{"formula": "Sc2CrN3", "sg": "C2/m", "xc": "LDA", "magnetization M [μB per atom]": 0.00}
{"formula": "Ir7Ga", "sg": "Fm-3m", "xc": "LDA", "electronic density of states near the Fermi level (within about 0.2 eV) [states/eV per atom]": 0.938}